{"compound": "Zr₂InS₄", "space_group": "P2/m", "method": "GGA-PBEsol", "Debye characteristic temperature from elastic data [K]": 259.0}
{"compound": "K₂SnSeTe", "space_group": "P2₁/m", "method": "GGA-PBEsol", "Debye characteristic temperature from elastic data [K]": 139.9}